With r2SCAN, we obtain for Nb4SnB2As (P-6m2, No. 187) a colour parameter L* of 75, an a* of 3, a colour coordinate b* of 2 and a C*_ab of 3.
With r2SCAN, we obtain for Ti4PdZn5 (P4/mmm) a second-order elastic constant C11 of 148 GPa, a second-order elastic constant C12 of 110 GPa, a second-order elastic constant C13 of 118 GPa, a second-order elastic constant C33 of 132 GPa, a second-order elastic constant C44 of 102 GPa and a second-order elastic constant C66 of 104 GPa.